DFT results

formula, functional, result
gas-phase silylation MoHCp(CO)3 + Si2H6 → Mo(SiH3)Cp(CO)3 + SiH4, ωB97X-D3(BJ), interatomic distance R(Mo-Si) of the newly created bond in the first product 2.54 angstrom; MBO(Mo–Si) for the new bond in the first product 0.81; Hirshfeld charge q(Mo) in the first product 0.29 e; newly formed Si–H bond distance in product 2 1.48 angstrom; Si–H Mayer bond order in the second product (new bond) 0.96; Hirshfeld atomic charge of Si in the second reaction product 0.29 e
the gas-phase silylation Mo(CH2CHCH2)4 + Si2H6 → Mo(CH2CHCH2)3(SiH3) + SiH3CH2CHCH2, ωB97X-D3(BJ), interatomic distance R(Mo-Si) of the newly created bond in the first product 2.53 angstrom; MBO(Mo–Si) for the new bond in the first product 0.78; Hirshfeld charge q(Mo) in the first product 0.45 e; newly formed Si–C bond distance in product 2 1.88 angstrom; Si–C Mayer bond order in the second product (new bond) 1.03; Hirshfeld atomic charge of Si in the second reaction product 0.31 e